Simulation summary

Q: What does rev-vdW-DF2 give for CH3N(CH3)CH2CHCH2 on Ni/Si-terminated NiSi(111)?
A: The shortest C–Si bond length between adsorbate and surface is 1.93 Å, the shortest N–Si bond length between adsorbate and surface is 2.15 Å, the longest C–C bond in the adsorbed species is 1.54 Å and the longest intra-adsorbate C-N bond length is 1.51 Å.

Q: What does rev-vdW-DF2 give for CH3CHCH adsorbed on tetragonal MoSi2(110) with mixed Mo/Si termination?
A: The shortest C–Si bond length between adsorbate and surface is 1.89 Å, the shortest C–Mo bond length between adsorbate and surface is 2.31 Å, the intra-adsorbate C–H bond length is 1.10 Å and the longest C–C bond in the adsorbed species is 1.51 Å.

Task: estimate the rev-vdW-DF2 result for CH3C(O)CHCC adspecies on the Si termination of CoSi2(111) (remark: the surface itself rearranges).
Answer: shortest C–Si bond length between adsorbate and surface 1.84 Å, shortest C–Co bond length between adsorbate and surface 1.98 Å, shortest O–Si bond length between adsorbate and surface 1.70 Å, longest C–C bond in the adsorbed species 1.49 Å and intra-adsorbate C–O bond length 1.36 Å

Q: What does rev-vdW-DF2 give for CH2OH/C54-TiSi2(131) (Si/Ti-terminated, axis convention a < b < c)?
A: The shortest C–Si bond length between adsorbate and surface is 1.96 Å, the shortest O–Ti bond length between adsorbate and surface is 2.13 Å, the intra-adsorbate C–H bond length is 1.10 Å, the intra-adsorbate C–O bond length is 1.49 Å and the intra-adsorbate O–H bond length is 0.97 Å.